DFT results

## Mg2Y2HgAu3 (space group I4mm)
HSE results
calculated Eg: 0.00 eV

## CuTaGe (space group I4/mmm)
r²SCAN results
crystal density: 12.03 g/cm^3
average distance from each atom to its closest neighbor: 2.513 angstrom
a-axis length: 3.611 angstrom
cell parameter along the c axis: 13.43 angstrom
average of the 9 shortest interatomic distances from the Ta site: 2.817 angstrom

## Ti2AgAl3 (space group P3m1)
r²SCAN results
a-axis length: 2.923 angstrom
cell parameter along the c axis: 13.52 angstrom
crystal density: 4.722 g/cm^3
average distance from each atom to its closest neighbor: 2.795 angstrom

## AlB2-type titanium diboride
r2SCAN+rVV10 results
N(E) within ~0.4 eV of EF: 0.135 states/eV per atom